Relaxed structures from a DFT study of Cu on Zn's site next to N on O's site in ZnO (P63mc)

They can include metastable forms and reference structures, such as a clean host or a free molecule. Learned potentials proposed many of the starting structures, and made any amorphous part.

A periodic cell (CuNO149Zn149, charge +2, net moment 2 μB), relaxed in HSE06:
300
Lattice="16.2469 0 0 -8.1234 14.0702 0 0 0 15.663" pbc="T T T"
Zn -3.223 7.489 0.009
Zn 9.773 7.262 0.078
Zn -4.652 10.418 0.078
N 8.992 9.817 0.654
O 0.005 1.859 1.979
O 3.275 1.882 1.967
O 6.506 1.872 1.971
O 9.744 1.875 1.972
O 12.978 1.884 1.969
O -1.618 4.68 1.975
O 1.633 4.685 1.975
O 4.882 4.665 1.967
O 8.123 4.679 1.978
O 11.382 4.669 1.975
O 9.786 7.4 2.026
O -3.231 7.494 1.991
O 0.012 7.503 1.975
O 3.267 7.509 1.979
O 6.507 7.47 1.984
O -4.765 10.337 2.026
O -1.602 10.321 1.975
O 1.608 10.332 1.969
O 4.848 10.329 1.979
O -6.465 13.143 1.984
O -3.24 13.138 1.978
O -0.001 13.136 1.972
O 3.249 13.132 1.975
O 6.476 13.149 1.979
Zn 9.901 9.292 2.514
Zn 4.893 0.942 2.611
Zn 8.125 0.937 2.604
Zn 11.358 0.941 2.604
Zn 1.667 1.001 2.607
Zn 14.588 1.009 2.612
Zn 6.505 3.734 2.611
Zn 9.752 3.743 2.607
Zn 0.009 3.753 2.6
Zn 3.253 3.75 2.605
Zn 13.006 3.753 2.613
Zn 4.841 6.498 2.607
Zn -1.598 6.551 2.609
Zn 1.628 6.558 2.6
Zn 0.004 9.372 2.613
Zn 3.171 9.374 2.612
Zn -1.614 12.196 2.607
Zn 1.615 12.206 2.604
Zn 4.847 12.21 2.631
Zn 8.13 6.523 2.652
Zn 11.44 6.509 2.654
Zn 6.12 9.155 2.742
Zn -3.167 9.351 2.654
Zn -4.833 12.211 2.651
Zn 8.129 12.636 2.742
O 9.722 9.395 4.466
O 1.623 0.926 4.585
O 4.873 0.935 4.592
O 8.124 0.938 4.587
O 11.375 0.938 4.586
O 14.625 0.929 4.587
O 0.004 3.746 4.582
O 3.252 3.751 4.586
O 6.501 3.755 4.592
O 9.751 3.756 4.59
O 13 3.751 4.593
O -1.617 6.562 4.591
O 1.632 6.566 4.582
O 4.883 6.574 4.585
O 8.122 6.571 4.618
O 11.381 6.569 4.622
O -3.247 9.372 4.622
O 0.002 9.378 4.593
O 3.259 9.383 4.587
O 6.492 9.381 4.595
O -4.879 12.193 4.618
O -1.626 12.19 4.59
O 1.626 12.192 4.586
O 4.875 12.194 4.602
O 8.119 12.2 4.595
Zn 0.002 1.88 5.22
Zn 3.255 1.878 5.221
Zn 6.501 1.875 5.219
Zn 9.746 1.876 5.215
Zn 12.992 1.879 5.223
Zn -1.618 4.686 5.219
Zn 1.626 4.69 5.213
Zn 4.875 4.684 5.221
Zn 8.128 4.678 5.23
Zn 11.374 4.682 5.234
Zn -3.23 7.493 5.245
Zn 0.007 7.5 5.219
Zn 3.247 7.5 5.22
Zn 9.754 7.518 5.208
Zn -4.883 10.306 5.208
Zn -1.617 10.321 5.234
Zn 1.619 10.322 5.223
Zn 8.135 10.312 5.212
Zn -3.236 13.134 5.23
Zn -0.001 13.134 5.215
Zn 3.234 13.141 5.222
Zn 6.501 7.474 5.268
Zn 4.847 10.338 5.264
Zn -6.472 13.145 5.268
Zn 6.468 13.146 5.264
O -0.001 1.874 7.198
O 3.246 1.874 7.198
O 6.496 1.878 7.2
O 9.746 1.878 7.196
O 12.997 1.877 7.201
O -1.624 4.689 7.199
O 1.625 4.69 7.194
O 4.874 4.694 7.198
O 8.123 4.696 7.209
O 11.369 4.695 7.212
O -3.25 7.504 7.222
O 0.001 7.504 7.199
O 3.251 7.506 7.198
O 6.499 7.511 7.229
O 9.744 7.528 7.193
O -4.896 10.31 7.193
O -1.63 10.319 7.212
O 1.624 10.319 7.201
O 4.874 10.32 7.225
O 8.123 10.319 7.188
O -6.505 13.129 7.229
O -3.254 13.13 7.209
O -0.003 13.133 7.196
O 3.247 13.134 7.201
O 6.497 13.131 7.225
Zn 1.624 0.949 7.836
Zn 4.873 0.94 7.827
Zn 8.122 0.939 7.822
Zn 11.368 0.943 7.826
Zn 14.621 0.952 7.835
Zn 9.746 3.748 7.83
Zn 0.002 3.755 7.824
Zn 3.248 3.753 7.823
Zn 6.497 3.752 7.827
Zn 12.999 3.756 7.826
Zn -1.619 6.563 7.829
Zn 1.623 6.564 7.824
Zn 4.864 6.562 7.836
Zn 8.133 6.565 7.833
Zn 11.367 6.571 7.827
Zn -3.256 9.383 7.827
Zn -0.003 9.378 7.826
Zn 3.237 9.375 7.835
Zn 6.498 9.386 7.848
Zn -4.868 12.186 7.833
Zn -1.622 12.198 7.83
Zn 1.618 12.197 7.826
Zn 4.859 12.203 7.845
Zn 8.118 12.192 7.848
Zn 9.741 9.384 7.864
O 1.622 0.944 9.815
O 4.87 0.939 9.81
O 8.121 0.939 9.805
O 11.368 0.942 9.809
O 14.619 0.949 9.815
O -0.001 3.754 9.806
O 3.247 3.754 9.805
O 6.496 3.755 9.81
O 9.745 3.754 9.813
O 12.995 3.759 9.809
O -1.627 6.568 9.812
O 1.622 6.566 9.806
O 4.868 6.566 9.815
O 8.127 6.57 9.821
O 11.361 6.575 9.818
O -3.263 9.386 9.818
O -0.007 9.379 9.809
O 3.238 9.378 9.815
O 6.491 9.386 9.836
O -4.876 12.19 9.82
O -1.628 12.196 9.813
O 1.619 12.197 9.809
O 4.864 12.2 9.822
O 8.115 12.198 9.836
O 9.731 9.39 9.864
Zn -0.001 1.886 10.436
Zn 3.25 1.882 10.431
Zn 6.498 1.877 10.425
Zn 9.742 1.877 10.431
Zn 12.987 1.885 10.429
Zn -1.624 4.691 10.43
Zn 1.623 4.692 10.429
Zn 4.869 4.686 10.431
Zn 8.12 4.684 10.432
Zn 11.37 4.69 10.427
Zn -3.247 7.503 10.426
Zn -0.001 7.503 10.43
Zn 3.24 7.501 10.436
Zn 6.491 7.492 10.426
Zn 9.745 7.492 10.445
Zn -4.865 10.327 10.445
Zn -1.626 10.321 10.427
Zn 1.612 10.323 10.429
Zn 4.848 10.326 10.43
Zn -6.493 13.145 10.426
Zn -3.246 13.139 10.432
Zn -0.004 13.137 10.431
Zn 3.234 13.141 10.437
Zn 6.48 13.151 10.43
Zn 8.095 10.335 10.451
O -0.001 1.879 12.423
O 3.252 1.879 12.417
O 6.499 1.876 12.411
O 9.742 1.881 12.417
O 12.983 1.888 12.414
O -1.625 4.693 12.416
O 1.623 4.691 12.415
O 4.873 4.687 12.417
O 8.123 4.692 12.421
O 11.364 4.698 12.416
O -3.252 7.506 12.417
O -0.002 7.503 12.416
O 3.246 7.503 12.423
O 6.495 7.488 12.418
O -1.636 10.322 12.416
O 1.608 10.325 12.414
O 4.842 10.33 12.42
O -6.487 13.144 12.418
O -3.251 13.132 12.421
O -0.007 13.136 12.417
O 3.237 13.14 12.424
O 6.473 13.155 12.419
O 9.741 7.522 12.468
O -4.893 10.316 12.468
O 8.086 10.34 12.487
Zn 9.716 9.399 12.889
Zn 4.877 0.944 13.03
Zn 8.12 0.94 13.036
Zn 11.363 0.947 13.037
Zn 1.629 0.959 13.042
Zn 14.609 0.97 13.032
Zn 6.495 3.746 13.03
Zn -0.001 3.76 13.039
Zn 3.245 3.755 13.033
Zn 9.747 3.75 13.039
Zn 12.995 3.762 13.028
Zn 8.109 6.55 13.046
Zn -1.621 6.564 13.038
Zn 1.618 6.563 13.039
Zn 4.858 6.553 13.042
Zn 11.389 6.559 13.037
Zn 6.429 9.349 13
Zn -3.235 9.37 13.037
Zn -0.01 9.377 13.028
Zn 3.216 9.376 13.032
Zn -4.867 12.215 13.046
Zn -1.623 12.196 13.039
Zn 1.612 12.199 13.037
Zn 4.853 12.206 13.035
Zn 8.116 12.271 13
O 4.878 0.946 15.019
O 8.122 0.939 15.023
O 11.367 0.943 15.027
O 1.635 0.955 15.033
O 14.606 0.997 15.023
O 6.494 3.745 15.019
O 0.005 3.757 15.028
O 3.246 3.754 15.02
O 9.75 3.757 15.03
O 13.006 3.764 15.015
O 4.865 6.55 15.033
O 11.405 6.547 15.026
O -1.618 6.562 15.027
O 1.623 6.56 15.028
O 8.118 6.553 15.041
O 6.337 9.312 15.008
O -3.217 9.362 15.026
O -0.006 9.367 15.015
O 3.191 9.365 15.023
O -4.865 12.205 15.041
O -1.628 12.191 15.03
O 1.618 12.197 15.027
O 4.869 12.197 15.038
O 8.102 12.37 15.008
O 9.816 9.341 15.365
Cu 7.588 10.628 15.379
Zn 0.008 1.891 15.646
Zn 3.263 1.89 15.641
Zn 6.503 1.874 15.649
Zn 9.739 1.876 15.65
Zn 12.971 1.905 15.644
Zn -1.616 4.689 15.649
Zn 1.627 4.689 15.648
Zn 4.87 4.672 15.641
Zn 0.005 7.497 15.649
Zn 3.241 7.491 15.646
Zn 1.586 10.327 15.644
Zn 4.752 10.327 15.648
Zn -0.004 13.14 15.65
Zn 3.225 13.146 15.65
Zn 6.43 13.234 15.648
Zn 8.109 4.65 15.657
Zn 11.389 4.657 15.655
Zn 6.487 7.463 15.654
Zn -1.588 10.321 15.655
Zn -6.469 13.164 15.654
Zn -3.222 13.165 15.657

A periodic cell (CuNO149Zn149, net moment 2 μB), relaxed in HSE06:
300
Lattice="16.2469 0 0 -8.1234 14.0702 0 0 0 15.663" pbc="T T T"
Zn 3.251 7.505 -0.002
O 0 1.876 1.982
O 3.246 1.875 1.984
O 6.494 1.873 1.983
O 9.744 1.874 1.983
O 12.995 1.876 1.981
O -1.624 4.691 1.983
O 1.625 4.691 1.984
O 4.873 4.691 1.984
O 8.121 4.687 1.982
O 11.371 4.688 1.981
O -3.249 7.504 1.982
O 0.001 7.505 1.984
O 3.251 7.506 1.985
O 6.5 7.505 1.983
O 9.747 7.502 1.98
O -4.878 10.316 1.983
O -1.628 10.316 1.984
O 1.624 10.318 1.984
O 4.875 10.32 1.983
O 8.126 10.32 1.979
O -6.503 13.13 1.983
O -3.257 13.128 1.984
O -0.005 13.13 1.983
O 3.245 13.132 1.982
O 6.496 13.133 1.98
Zn 1.621 0.934 2.611
Zn 4.869 0.934 2.608
Zn 8.12 0.936 2.607
Zn 11.371 0.939 2.606
Zn 14.621 0.939 2.605
Zn 6.497 3.749 2.606
Zn 0 3.752 2.607
Zn 3.248 3.75 2.607
Zn 9.747 3.751 2.606
Zn 12.997 3.752 2.605
Zn -1.625 6.567 2.607
Zn 1.626 6.567 2.607
Zn 4.876 6.567 2.608
Zn 8.125 6.563 2.606
Zn 11.373 6.565 2.605
Zn -3.254 9.38 2.611
Zn -0.002 9.381 2.607
Zn 3.25 9.382 2.608
Zn 6.504 9.383 2.599
Zn 9.744 9.377 2.617
Zn -4.882 12.19 2.613
Zn -1.631 12.192 2.608
Zn 1.621 12.195 2.606
Zn 4.872 12.197 2.606
Zn 8.118 12.193 2.616
O 1.622 0.936 4.597
O 4.868 0.932 4.594
O 8.118 0.935 4.593
O 11.368 0.939 4.592
O 14.616 0.949 4.59
O 6.496 3.746 4.593
O 9.747 3.748 4.592
O 0.002 3.755 4.593
O 3.25 3.751 4.594
O 12.999 3.753 4.591
O -1.622 6.567 4.593
O 1.629 6.569 4.594
O 4.878 6.567 4.597
O 8.122 6.557 4.593
O 11.379 6.556 4.59
O -3.253 9.379 4.597
O -0.001 9.382 4.594
O 3.251 9.384 4.596
O 6.492 9.377 4.584
O 9.756 9.355 4.594
O -4.886 12.188 4.6
O -1.633 12.193 4.594
O 1.617 12.195 4.593
O 4.864 12.199 4.592
O 8.104 12.214 4.593
Zn -0.003 1.877 5.216
Zn 3.245 1.873 5.218
Zn 6.492 1.87 5.217
Zn 9.743 1.873 5.217
Zn 12.993 1.879 5.217
Zn -1.624 4.691 5.216
Zn 1.626 4.692 5.216
Zn 4.874 4.689 5.216
Zn 8.121 4.682 5.216
Zn 11.373 4.685 5.217
Zn -3.25 7.502 5.216
Zn 0.002 7.505 5.216
Zn 3.253 7.507 5.215
Zn 6.507 7.506 5.209
Zn 9.751 7.492 5.216
Zn -4.89 10.308 5.222
Zn -1.629 10.316 5.218
Zn 1.623 10.32 5.216
Zn 4.879 10.325 5.209
Zn -6.516 13.123 5.222
Zn -3.262 13.126 5.219
Zn -0.009 13.13 5.217
Zn 3.241 13.135 5.216
Zn 6.489 13.141 5.216
Cu 8.108 10.31 5.266
N 8.181 10.351 7.093
O -0.001 1.886 7.204
O 3.245 1.876 7.205
O 6.49 1.869 7.204
O 9.74 1.872 7.204
O 12.987 1.884 7.203
O -1.622 4.692 7.204
O 1.631 4.696 7.204
O 4.877 4.695 7.204
O 8.118 4.681 7.203
O 11.374 4.677 7.203
O -3.241 7.499 7.204
O 0.008 7.507 7.204
O 3.261 7.511 7.204
O 6.514 7.52 7.203
O 9.767 7.457 7.203
O -4.884 10.301 7.213
O -1.626 10.315 7.205
O 1.63 10.319 7.204
O 4.894 10.324 7.203
O -6.52 13.132 7.213
O -3.266 13.123 7.206
O -0.011 13.129 7.204
O 3.238 13.133 7.203
O 6.467 13.172 7.203
Zn 1.618 0.939 7.828
Zn 4.865 0.93 7.828
Zn 8.116 0.935 7.828
Zn 11.368 0.94 7.827
Zn 14.616 0.964 7.833
Zn 6.495 3.744 7.829
Zn 9.747 3.748 7.827
Zn 0.005 3.76 7.828
Zn 3.252 3.752 7.827
Zn 13.001 3.755 7.83
Zn 11.393 6.548 7.833
Zn -1.615 6.567 7.828
Zn 1.633 6.571 7.827
Zn 4.881 6.567 7.825
Zn 8.132 6.553 7.827
Zn 9.729 9.334 7.803
Zn -3.251 9.374 7.828
Zn 0.001 9.382 7.827
Zn 3.253 9.386 7.825
Zn 6.485 9.373 7.844
Zn -4.896 12.182 7.825
Zn -1.637 12.192 7.828
Zn 1.615 12.196 7.829
Zn 4.866 12.209 7.827
Zn 8.073 12.2 7.804
O 1.623 0.943 9.814
O 4.871 0.936 9.814
O 8.12 0.937 9.815
O 11.371 0.939 9.814
O 14.621 0.947 9.819
O 0.004 3.757 9.815
O 3.253 3.755 9.814
O 6.498 3.75 9.815
O 9.748 3.751 9.814
O 13 3.754 9.817
O -1.618 6.567 9.815
O 1.632 6.571 9.814
O 4.882 6.572 9.811
O 8.125 6.563 9.813
O 11.38 6.561 9.819
O -3.246 9.377 9.814
O 0.004 9.382 9.814
O 3.258 9.385 9.811
O 6.51 9.387 9.806
O 9.75 9.37 9.801
O -4.88 12.191 9.813
O -1.629 12.193 9.814
O 1.622 12.195 9.815
O 4.872 12.198 9.813
O 8.115 12.201 9.801
Zn 0.001 1.882 10.44
Zn 3.249 1.878 10.438
Zn 6.495 1.873 10.439
Zn 9.745 1.874 10.438
Zn 12.994 1.879 10.442
Zn -1.622 4.692 10.44
Zn 1.628 4.694 10.439
Zn 4.876 4.694 10.438
Zn 8.123 4.686 10.439
Zn 11.373 4.686 10.442
Zn -3.244 7.503 10.441
Zn 0.005 7.506 10.439
Zn 3.256 7.508 10.438
Zn 6.507 7.504 10.441
Zn 9.754 7.499 10.436
Zn -4.876 10.313 10.428
Zn -1.623 10.317 10.438
Zn 1.628 10.319 10.438
Zn 4.878 10.326 10.441
Zn 8.141 10.328 10.431
Zn -6.505 13.134 10.428
Zn -3.256 13.129 10.437
Zn -0.005 13.131 10.439
Zn 3.246 13.134 10.439
Zn 6.496 13.14 10.436
O 0 1.878 12.426
O 3.249 1.878 12.424
O 6.496 1.875 12.425
O 9.745 1.875 12.425
O 12.995 1.877 12.427
O -1.623 4.691 12.426
O 1.627 4.693 12.425
O 4.875 4.693 12.424
O 8.122 4.689 12.425
O 11.372 4.688 12.427
O -3.247 7.504 12.426
O 0.003 7.505 12.425
O 3.253 7.507 12.423
O 6.501 7.508 12.423
O 9.749 7.502 12.423
O -4.875 10.317 12.417
O -1.624 10.318 12.425
O 1.627 10.318 12.424
O 4.878 10.319 12.423
O 8.126 10.32 12.416
O -6.501 13.133 12.417
O -3.252 13.131 12.424
O -0.002 13.131 12.425
O 3.248 13.132 12.425
O 6.497 13.134 12.422
Zn 1.625 0.937 13.047
Zn 4.871 0.936 13.049
Zn 8.121 0.937 13.049
Zn 11.371 0.938 13.05
Zn 14.622 0.94 13.049
Zn 3.251 3.753 13.049
Zn 6.497 3.751 13.049
Zn 9.747 3.751 13.05
Zn 1.628 6.568 13.05
Zn 4.876 6.568 13.05
Zn 8.125 6.565 13.049
Zn 11.374 6.566 13.049
Zn -3.251 9.381 13.047
Zn 0.001 9.381 13.05
Zn 3.252 9.382 13.05
Zn 6.504 9.384 13.049
Zn 9.75 9.379 13.045
Zn -4.878 12.192 13.044
Zn -1.628 12.193 13.049
Zn 1.623 12.194 13.049
Zn 4.874 12.197 13.049
Zn 8.123 12.196 13.045
Zn 0.002 3.754 13.05
Zn 12.999 3.753 13.05
Zn -1.622 6.567 13.05
O 1.624 0.937 15.034
O 4.871 0.936 15.036
O 8.121 0.937 15.035
O 11.371 0.938 15.035
O 14.622 0.939 15.034
O 0.001 3.753 15.036
O 3.25 3.752 15.036
O 6.497 3.751 15.035
O 9.747 3.751 15.035
O 12.998 3.753 15.036
O -1.624 6.567 15.036
O 1.627 6.568 15.036
O 4.875 6.567 15.036
O 8.123 6.565 15.034
O 11.373 6.566 15.035
O -3.251 9.38 15.034
O 0 9.381 15.036
O 3.25 9.381 15.036
O 6.5 9.381 15.034
O 9.747 9.379 15.031
O -4.878 12.192 15.032
O -1.628 12.193 15.036
O 1.622 12.194 15.035
O 4.873 12.195 15.034
O 8.122 12.195 15.031
Zn 0 1.876 15.659
Zn 3.247 1.875 15.66
Zn 6.495 1.874 15.659
Zn 9.746 1.875 15.66
Zn 12.996 1.876 15.658
Zn -1.624 4.691 15.66
Zn 1.625 4.691 15.66
Zn 4.874 4.69 15.661
Zn 8.122 4.689 15.659
Zn 11.372 4.69 15.658
Zn -3.25 7.505 15.659
Zn 0.001 7.505 15.66
Zn 6.5 7.505 15.659
Zn 9.748 7.504 15.659
Zn -4.876 10.317 15.661
Zn -1.627 10.317 15.66
Zn 1.624 10.318 15.661
Zn 4.875 10.32 15.659
Zn 8.127 10.32 15.658
Zn -6.501 13.131 15.661
Zn -3.255 13.129 15.66
Zn -0.004 13.131 15.659
Zn 3.247 13.132 15.659
Zn 6.499 13.133 15.659

A periodic cell (CuNO149Zn149, charge -1, net moment 1 μB), relaxed in HSE06:
300
Lattice="16.2469 0 0 -8.1234 14.0702 0 0 0 15.663" pbc="T T T"
Zn 3.247 1.874 -0.001
Zn 6.497 1.877 0.001
Zn 9.748 1.877 0.001
Zn 12.998 1.874 -0.001
Zn -1.626 4.69 0.002
Zn 1.624 4.69 0.002
Zn 4.874 4.693 -0.001
Zn 11.371 4.693 -0.001
Zn -0.001 7.505 0.002
Zn -1.628 10.318 -0.001
Zn 1.627 10.318 -0.001
Zn -0.001 13.131 0.001
O -0.001 1.875 1.982
O 3.249 1.876 1.983
O 6.498 1.876 1.987
O 9.747 1.876 1.987
O 12.997 1.876 1.983
O -1.625 4.69 1.987
O 1.624 4.69 1.987
O 4.874 4.69 1.983
O 8.123 4.691 1.983
O 11.372 4.69 1.983
O -3.251 7.505 1.982
O -0.001 7.504 1.987
O 3.25 7.505 1.982
O 6.499 7.501 1.964
O 9.746 7.501 1.964
O -4.872 10.321 1.964
O -1.626 10.318 1.983
O 1.624 10.318 1.983
O 4.871 10.321 1.964
O 8.123 10.318 1.959
O -6.496 13.133 1.964
O -3.251 13.132 1.983
O -0.001 13.132 1.987
O 3.249 13.132 1.983
O 6.494 13.133 1.964
Zn 1.623 0.929 2.611
Zn 4.871 0.936 2.612
Zn 8.123 0.938 2.612
Zn 11.374 0.936 2.612
Zn 14.622 0.929 2.611
Zn -0.001 3.748 2.612
Zn 3.25 3.751 2.611
Zn 6.499 3.755 2.612
Zn 9.747 3.755 2.612
Zn 12.995 3.751 2.611
Zn -1.628 6.568 2.612
Zn 1.627 6.568 2.612
Zn 4.88 6.572 2.611
Zn 8.123 6.574 2.61
Zn 11.365 6.571 2.611
Zn -3.258 9.383 2.611
Zn -0.001 9.382 2.611
Zn 3.257 9.384 2.611
Zn 6.5 9.382 2.604
Zn 9.746 9.381 2.605
Zn -4.882 12.19 2.61
Zn -1.628 12.194 2.612
Zn 1.627 12.194 2.612
Zn 4.88 12.19 2.609
Zn 8.122 12.192 2.605
O 1.629 0.946 4.591
O 4.875 0.938 4.596
O 8.123 0.938 4.597
O 11.37 0.938 4.596
O 14.616 0.946 4.591
O -0.001 3.753 4.596
O 3.249 3.752 4.595
O 6.499 3.751 4.596
O 9.746 3.751 4.596
O 12.996 3.752 4.595
O -1.625 6.566 4.596
O 1.623 6.566 4.596
O 4.869 6.558 4.591
O 8.123 6.565 4.591
O 11.376 6.558 4.591
O -3.241 9.381 4.591
O -0.001 9.381 4.595
O 3.239 9.381 4.591
O 6.452 9.354 4.56
O 9.793 9.354 4.562
O -4.874 12.195 4.591
O -1.625 12.196 4.596
O 1.623 12.196 4.596
O 4.871 12.196 4.59
O 8.122 12.247 4.561
Zn -0.001 1.869 5.218
Zn 3.247 1.874 5.222
Zn 6.497 1.877 5.223
Zn 9.748 1.877 5.223
Zn 12.998 1.875 5.222
Zn -1.626 4.69 5.22
Zn 1.625 4.69 5.22
Zn 4.874 4.692 5.222
Zn 8.123 4.698 5.223
Zn 11.371 4.692 5.222
Zn -3.256 7.507 5.218
Zn -0.001 7.505 5.22
Zn 3.255 7.508 5.218
Zn 6.5 7.518 5.229
Zn 9.745 7.517 5.229
Zn -4.887 10.313 5.229
Zn -1.627 10.318 5.222
Zn 1.626 10.318 5.222
Zn 4.886 10.314 5.228
Zn -6.511 13.124 5.229
Zn -3.257 13.128 5.223
Zn -0.001 13.132 5.223
Zn 3.255 13.129 5.223
Zn 6.508 13.124 5.229
Cu 8.124 10.318 5.265
N 8.124 10.318 7.14
O -0.001 1.889 7.205
O 3.253 1.884 7.208
O 6.498 1.876 7.209
O 9.747 1.876 7.209
O 12.992 1.884 7.208
O -1.624 4.691 7.207
O 1.623 4.691 7.207
O 4.869 4.682 7.208
O 8.123 4.688 7.208
O 11.377 4.682 7.208
O -3.238 7.497 7.205
O -0.001 7.503 7.207
O 3.237 7.498 7.205
O 6.475 7.473 7.207
O 9.771 7.473 7.208
O -4.836 10.314 7.208
O -1.616 10.318 7.208
O 1.615 10.318 7.208
O 4.835 10.314 7.207
O -3.248 13.133 7.208
O -0.001 13.133 7.209
O 3.247 13.133 7.208
O -6.484 13.168 7.207
O 6.483 13.168 7.207
Zn 1.622 0.946 7.831
Zn 4.87 0.936 7.828
Zn 8.123 0.938 7.83
Zn 11.375 0.936 7.828
Zn 14.623 0.946 7.831
Zn -0.001 3.756 7.832
Zn 3.247 3.753 7.833
Zn 6.499 3.756 7.828
Zn 9.747 3.756 7.828
Zn 12.999 3.753 7.833
Zn -1.622 6.564 7.832
Zn 1.621 6.565 7.832
Zn 4.866 6.564 7.831
Zn 8.123 6.586 7.817
Zn 11.38 6.564 7.831
Zn -3.244 9.375 7.831
Zn -0.001 9.378 7.833
Zn 3.243 9.375 7.831
Zn 6.552 9.411 7.776
Zn 9.695 9.411 7.777
Zn 8.123 12.132 7.776
Zn -4.892 12.184 7.817
Zn -1.629 12.193 7.828
Zn 1.628 12.193 7.828
Zn 4.891 12.184 7.817
O 4.875 0.94 9.817
O 8.123 0.938 9.819
O 11.37 0.94 9.817
O 1.626 0.95 9.821
O 14.619 0.95 9.821
O 6.497 3.75 9.817
O 9.748 3.75 9.818
O -0.001 3.756 9.82
O 3.247 3.753 9.821
O 12.998 3.753 9.821
O -1.622 6.564 9.82
O 1.621 6.564 9.82
O 4.864 6.558 9.821
O 8.123 6.561 9.812
O 11.382 6.558 9.821
O -3.238 9.376 9.821
O -0.001 9.379 9.821
O 3.237 9.376 9.821
O 6.482 9.371 9.811
O 9.764 9.371 9.812
O -4.87 12.197 9.812
O -1.623 12.195 9.817
O 1.621 12.195 9.818
O 4.869 12.197 9.812
O 8.123 12.213 9.812
Zn -0.001 1.877 10.44
Zn 3.251 1.876 10.441
Zn 6.498 1.876 10.44
Zn 9.747 1.876 10.44
Zn 12.995 1.876 10.441
Zn -1.625 4.69 10.443
Zn 1.624 4.69 10.443
Zn 4.874 4.688 10.441
Zn 8.123 4.693 10.434
Zn 11.371 4.688 10.441
Zn -3.249 7.504 10.44
Zn -0.001 7.504 10.443
Zn 3.248 7.504 10.44
Zn 6.497 7.508 10.419
Zn 9.749 7.508 10.419
Zn -4.877 10.315 10.419
Zn -1.624 10.32 10.441
Zn 1.623 10.32 10.441
Zn 4.876 10.315 10.419
Zn 8.123 10.318 10.375
Zn -6.504 13.132 10.419
Zn -3.252 13.131 10.434
Zn -0.001 13.133 10.44
Zn 3.251 13.131 10.433
Zn 6.502 13.132 10.419
O -0.001 1.88 12.428
O 3.251 1.878 12.429
O 6.499 1.876 12.428
O 9.746 1.876 12.429
O 12.994 1.878 12.429
O -1.625 4.69 12.431
O 1.624 4.69 12.431
O 4.873 4.687 12.429
O 8.123 4.686 12.423
O 11.372 4.687 12.429
O -3.247 7.503 12.428
O -0.001 7.504 12.431
O 3.246 7.503 12.428
O 6.496 7.499 12.416
O 9.749 7.499 12.416
O -4.869 10.319 12.416
O -1.623 10.32 12.429
O 1.621 10.32 12.429
O 4.868 10.319 12.416
O 8.123 10.318 12.391
O -6.496 13.136 12.416
O -3.246 13.135 12.423
O -0.001 13.133 12.429
O 3.245 13.135 12.423
O 6.494 13.136 12.416
Zn 1.624 0.936 13.044
Zn 14.621 0.936 13.043
Zn 4.876 6.568 13.043
Zn 8.123 6.568 13.035
Zn 11.37 6.567 13.044
Zn -3.252 9.381 13.044
Zn 3.251 9.382 13.043
Zn 6.503 9.383 13.019
Zn 9.743 9.383 13.019
Zn -4.876 12.194 13.035
Zn 4.875 12.194 13.035
Zn 8.123 12.189 13.019
Zn 4.874 0.937 13.051
Zn 8.123 0.938 13.053
Zn 11.372 0.937 13.051
Zn -0.001 3.752 13.054
Zn 3.249 3.752 13.053
Zn 6.499 3.752 13.051
Zn 9.746 3.752 13.051
Zn 12.996 3.752 13.053
Zn -1.626 6.566 13.054
Zn 1.624 6.566 13.054
Zn -0.001 9.381 13.053
Zn -1.626 12.195 13.051
Zn 1.625 12.195 13.051
O 1.624 0.94 15.031
O 4.874 0.938 15.038
O 8.123 0.938 15.04
O 11.371 0.938 15.038
O 14.621 0.94 15.03
O -0.001 3.753 15.04
O 3.249 3.752 15.039
O 6.499 3.752 15.038
O 9.747 3.752 15.038
O 12.997 3.752 15.04
O -1.625 6.566 15.04
O 1.623 6.566 15.04
O 4.872 6.565 15.03
O 8.123 6.564 15.023
O 11.374 6.565 15.031
O -3.248 9.379 15.031
O -0.001 9.38 15.04
O 3.247 9.379 15.03
O 6.498 9.38 15.011
O 9.747 9.38 15.011
O -4.873 12.196 15.023
O -1.625 12.195 15.038
O 1.624 12.195 15.038
O 4.871 12.196 15.022
O 8.123 12.194 15.011
Zn 6.5 7.508 15.646
Zn 9.745 7.508 15.646
Zn -4.879 10.318 15.646
Zn 4.878 10.318 15.646
Zn 8.123 10.318 15.641
Zn -6.502 13.128 15.646
Zn 6.5 13.128 15.646
Zn -0.001 1.873 15.66
Zn 8.123 4.695 15.661
Zn -3.253 7.506 15.661
Zn 3.251 7.506 15.66
Zn -3.254 13.13 15.661
Zn 3.253 13.13 15.661
